amorphous Al2O3 MIM capacitor with Mo(110) electrodes, Al atom (bonded to 5 O at 1.79 to 2.04 Å; 4.8 Å into the amorphous Al2O3 from the electrode's outer plane) in a stack | LAK ΔSCF on r2SCAN geometries (remark: atoms' shifts narrowly missed their lab check; one small model of the interface; the stack has a lower, rebuilt form; the oxide's binding energies are probably too high) | core-level Al 2p binding energy (from the Fermi level, calibrated to one measured line): 75.22 eV
o-phase Hf0.5Zr0.5O2(100) on an amorphous SiO2 layer, added Al atom (bonded to 4 O at 1.83 to 1.96 Å and 1 Si at 2.53 Å; 1.5 Å into the orthorhombic Hf0.5Zr0.5O2 from the interface) at an O vacancy with 2 Al in place of Hf and Zr beside it (charge -2; 1.0 Å into the orthorhombic Hf0.5Zr0.5O2 from the interface) in a stack | PBEsol ΔSCF on HSE06 geometries (remark: atoms' shifts narrowly missed their lab check; one small model of the interface; the alloy is an ordered stand-in) | core-level Al 2p binding energy (from the valence band maximum of orthorhombic Hf0.5Zr0.5O2, calibrated to one measured line): 71.72 eV